Computed values

## orthorhombic HfZr2N3 (space group Immm)
DFT-r2SCAN results
absorption of a small sphere in water (400 to 700 nm): 69 μm²/μm³
absorption of a small sphere in water (700 to 1350 nm): 0.74 μm²/μm³

## tetragonal BaCu2GaSn (space group P4/nmm)
DFT-r2SCAN results
absorption of a small sphere in water (400 to 700 nm): 23 μm²/μm³
absorption of a small sphere in water (700 to 1350 nm): 4.7 μm²/μm³

## orthorhombic ZrPd5Au2 (space group Pbam)
DFT-r2SCAN results
absorption of a small sphere in water (400 to 700 nm): 13 μm²/μm³
absorption of a small sphere in water (700 to 1350 nm): 3.5 μm²/μm³

## monoclinic ZrTi4N (space group C2/c)
DFT-r2SCAN results
absorption of a small sphere in water (400 to 700 nm): 14 μm²/μm³
absorption of a small sphere in water (700 to 1350 nm): 4.3 μm²/μm³

## trigonal Y3As2S (space group P-3m1)
DFT-r2SCAN results
absorption of a small sphere in water (400 to 700 nm): 8.7 μm²/μm³
absorption of a small sphere in water (700 to 1350 nm): 19 μm²/μm³

## tetragonal Cu2ZrSb2O4Se2 (space group I4/mmm)
DFT-r2SCAN results
absorption of a small sphere in water (400 to 700 nm): 9.2 μm²/μm³
absorption of a small sphere in water (700 to 1350 nm): 3.2 μm²/μm³

## orthorhombic Sr3In4Ge4 (space group Immm)
DFT-r2SCAN results
absorption of a small sphere in water (400 to 700 nm): 13 μm²/μm³
absorption of a small sphere in water (700 to 1350 nm): 4.0 μm²/μm³

## hexagonal Sr2NiAuP2 (space group P-6m2)
DFT-r2SCAN results
absorption of a small sphere in water (400 to 700 nm): 20 μm²/μm³
absorption of a small sphere in water (700 to 1350 nm): 9.3 μm²/μm³